We ran HSE06 ΔSCF on r²SCAN+rVV10 geometries on a Co atom (in C12H10Co2O6; bonded to 4 C and Co, and to O of the surface) of reacted dicobalt hexacarbonyl tert-butylacetylene (rearranged) on hydroxylated monoclinic ZrO2(-111), with 4.5 bridging OH per nm² (coverage 0.75 per nm²) (remark: not checked against measurements; other products may be lower; less sure for a transition metal in a compound) and found that its core-level Co 2p3/2 binding-energy shift (relative to Co bonded to 5 C and Co in gaseous CCTBA) is -0.52 eV.

When a surface Co atom (bonded to 9 Co, and to W of the adsorbate; 0.1 Å below the adsorbate-free surface's top heavy atom) beside the adsorbed product of the step WF6 → WF5* + F* on clean (0001) surface of cobalt (coverage 1.19 per nm²) is calculated with r²SCAN ΔSCF on r²SCAN+rVV10 geometries (remark: its lab check passed, but had no case like this; the product may have lower forms; about the mean of a spin-split line), the Co 2p3/2 CLS relative to the substrate component is 0.21 eV, the ΔBE_initial(Co 2p3/2) vs. substrate peak is -0.04 eV and the final-state term of ΔE_B(Co 2p3/2) relative to the substrate peak is 0.25 eV.